Simulation summary

At the r2SCAN meta-GGA level, Si on Ti's site in a stack of amorphous HfO2 between TiN(001) electrodes (in the electrode's outer plane at interface 1, at a site bonded to 5 N + 1 O, 8.6×10¹³ per cm²) (remark: one site in one model) shows a length of the shortest bond formed by the Si atom, with O of 1.700 Å and a Q_Bader(Si) of 3.09 e.